First-principles data

DFT-HSE06 gives hexagonal LiBr (P6_3/mmc) a calculated band gap of 6.29 eV. In experiments on LiBr (NaCl structure, Fm-3m), the band gap is 7.95 eV.
r2SCAN+rVV10 predicts that cubic ordered Mg0.125Hg0.875Te (F-43m) has a formation energy of -0.26 eV/atom.